Simulation summary

Q: What does DFT-HSE06 give for Al on Si's site next to O on N's site in Si2N2O (Cmc21) (charge -1, spin 1/2, about C1 symmetry, nucleus: N with 3 Si at 1.73 to 1.74 Å, 2.73 Å from the atom with the most spin) (remark: this charge is never the stable one)?
A: The net p spin on the atom (in its PAW sphere) is 0.025 electrons.

Task: estimate the DFT-HSE06 result for Ge_{Al}–Ca_{Al} in wurtzite aluminum nitride (charge -1, spin 1/2, about C1 symmetry, nucleus: N with 3 Al at 1.87 to 1.89 Å and 1 Ge at 2.01 Å, 2.01 Å from the atom with the most spin) (remark: this charge is never the stable one).
Answer: net p spin on the atom (in its PAW sphere) 0.067 electrons

Q: What does DFT-HSE06 give for Mn_{Zr} in monoclinic zirconium dioxide (charge +2, spin 1/2, about C1 symmetry, nucleus: O with 1 Mn at 1.84 Å and 2 Zr at 2.11 to 2.19 Å, 1.84 Å from the atom with the most spin) (remark: the ground state is unsure; may be spin-contaminated)?
A: The net p spin on the atom (in its PAW sphere) is -0.003 electrons.

Q: What does DFT-HSE06 give for Ag_{In} in bixbyite indium(III) oxide (No. 206) (charge -1, spin 1/2, on the In site with 6 O at a mean 2.19 Å, about C2 symmetry, nucleus: O with 3 In at 2.13 to 2.18 Å and 1 Ag at 2.29 Å, 2.29 Å from the atom with the most spin, mean of 2 alike)?
A: The net p spin on the atom (in its PAW sphere) is 0.087 electrons.

Q: What does DFT-HSE06 give for Mg on Al's site next to Y on Al's site in α-Al2O3 (R-3c) (charge +2, spin 3/2, about C1 symmetry, nucleus: O with 3 Al at 1.89 to 2.14 Å, with the most spin)?
A: The net p spin on the atom (in its PAW sphere) is 0.597 electrons.

Task: estimate the DFT-HSE06 result for Be_{B}–Be_{B} in h-boron nitride (No. 194) (at the measured lattice, charge -1, spin 1/2, about C2 symmetry, nucleus: N with 1 B at 1.41 Å and 2 Be at 1.58 Å, with the most spin).
Answer: net p spin on the atom (in its PAW sphere) 0.476 electrons

Task: estimate the DFT-HSE06 result for Sc_{Mg}–Li_{Mg} in periclase (magnesium oxide) (charge +1, spin 1/2, about Cs symmetry, nucleus: O with 5 Mg at 2.14 to 2.21 Å and 1 Li at 2.32 Å, with the most spin) (remark: HSE06, which gave the structure, may spread the hole too far).
Answer: net p spin on the atom (in its PAW sphere) 0.535 electrons

Q: What does DFT-HSE06 give for La on Hf's site next to a vacancy of O in HfSiO4 (I41/amd) (charge -2, spin 1/2, about Cs symmetry, nucleus: O with 1 Si at 1.72 Å and 2 Hf at 2.07 to 2.19 Å, 4.34 Å from the atom with the most spin, mean of 2 alike)?
A: The net p spin on the atom (in its PAW sphere) is 0.009 electrons.

Task: estimate the DFT-HSE06 result for Al_{Y} in C-type yttria (charge +1, spin 1/2, on the Y site with 6 O at a mean 2.28 Å, about C1 symmetry, nucleus: O with 1 Al at 1.87 Å and 3 Y at 2.39 to 2.57 Å, 2.77 Å from the atom with the most spin).
Answer: net p spin on the atom (in its PAW sphere) 0.074 electrons

Task: estimate the DFT-HSE06 result for interstitial Ir in beta-Si3N4 (P63/m) (charge +2, spin 1/2, about Ci symmetry, nucleus: N with 3 Si at 1.75 to 1.76 Å and 1 Ir at 2.53 Å, 2.53 Å from the atom with the most spin, mean of 2 alike).
Answer: net p spin on the atom (in its PAW sphere) 0.080 electrons

Task: estimate the DFT-HSE06 result for Si_{Hf}–F_{O} in polar orthorhombic hafnia (No. 29) (charge 0, spin 1/2, on the O site with 3 Hf at a mean 2.10 Å, about C1 symmetry, nucleus: O with 3 Hf at 2.06 to 2.11 Å, 3.0 Å from the atom with the most spin) (remark: this charge is never the stable one; the electron may be partly the host's own).
Answer: net p spin on the atom (in its PAW sphere) 0.016 electrons

Q: What does DFT-HSE06 give for Cl on O's site next to Fe on Ga's site in beta-Ga2O3 (C2/m) (charge +1, spin 5/2, on the O site with 3 Ga at a mean 1.91 Å and the Ga site with 6 O at a mean 2.00 Å, about C1 symmetry, nucleus: O with 3 Ga at 1.88 to 2.04 Å and 1 Fe at 2.13 Å, 2.13 Å from the atom with the most spin)?
A: The net p spin on the atom (in its PAW sphere) is 0.058 electrons.

Q: What does DFT-HSE06 give for Va_{O}–Y_{Ge} in alpha-quartz germania (No. 152) (charge 0, spin 1/2, about C1 symmetry, nucleus: O with 2 Ge at 1.76 to 1.78 Å, 2.57 Å from the atom with the most spin) (remark: this charge is never the stable one)?
A: The net p spin on the atom (in its PAW sphere) is 0.050 electrons.

Q: What does DFT-HSE06 give for Be_{i}–Fe_{Ga} in wurtzite gallium nitride (charge +2, spin 5/2, about Cs symmetry, nucleus: Be with 3 N at 1.66 to 1.67 Å and 6 Ga at 2.26 to 2.61 Å, part of the defect, 3.75 Å from the atom with the most spin)?
A: The net p spin on the atom (in its PAW sphere) is 0.007 electrons.

Task: estimate the DFT-HSE06 result for Zr_{La}–Si_{La} in hexagonal lanthana (No. 164) (charge +1, spin 1/2, about Cs symmetry, nucleus: O with 1 Si at 1.65 Å, 1 Zr at 2.45 Å and 2 La at 2.62 Å, 2.45 Å from the atom with the most spin) (remark: this charge is never the stable one).
Answer: net p spin on the atom (in its PAW sphere) 0.002 electrons

Q: What does DFT-HSE06 give for substitutional vanadium on the Ti site in anatase (titanium dioxide) (charge 0, spin 1/2, about Cs symmetry, nucleus: O with 2 Ti at 1.91 to 1.96 Å and 1 V at 2.00 Å, 2.0 Å from the atom with the most spin)?
A: The net p spin on the atom (in its PAW sphere) is -0.007 electrons.

Task: estimate the DFT-HSE06 result for substitutional vanadium on the Zn site in B4 zinc oxide (charge +1, spin 1, about C3v symmetry, nucleus: O with 1 V at 1.91 Å and 3 Zn at 2.02 to 2.04 Å, 1.91 Å from the atom with the most spin, mean of 3 alike).
Answer: net p spin on the atom (in its PAW sphere) 0.004 electrons

Q: What does DFT-HSE06 give for Ga on Hf's site next to N on O's site in HfZrO4 (Pc) (polar orthorhombic phase, Hf and Zr in alternate (001) planes, charge -1, spin 1/2, on the O site with 2 Hf and 1 Zr at a mean 2.11 Å, about C1 symmetry, nucleus: O with 2 Hf at 2.03 to 2.16 Å and 1 Zr at 2.16 Å, 2.68 Å from the atom with the most spin) (remark: this charge is never the stable one)?
A: The net p spin on the atom (in its PAW sphere) is 0.037 electrons.

Q: What does DFT-HSE06 give for Ge_{Si}–Ga_{Si} in α-quartz silica (No. 154) (charge 0, spin 1/2, about C1 symmetry, nucleus: O with 1 Si at 1.60 Å and 1 Ga at 1.78 Å, 2.75 Å from the atom with the most spin) (remark: HSE06, which gave the structure, may spread the hole too far)?
A: The net p spin on the atom (in its PAW sphere) is 0.047 electrons.

Task: estimate the DFT-HSE06 result for Co on Ti's site in tetragonal SrTiO3 (I4/mcm) (charge 0, spin 1/2, about C1 symmetry, nucleus: O with 1 Co at 1.83 Å, 1 Ti at 2.13 Å and 4 Sr at 2.63 to 2.79 Å, 1.83 Å from the atom with the most spin) (remark: some of the distortion may be the host's own).
Answer: net p spin on the atom (in its PAW sphere) 0.019 electrons